inverse spinel Zn$_2$SnO$_4$ in P4$_1$22, interstitial Cu (Cu$_\text{i}$) / r2SCAN with HSE06 band edges (remark: a lower state may be missing) / ZPL (h⁺ capture at q = +1) 1.76 eV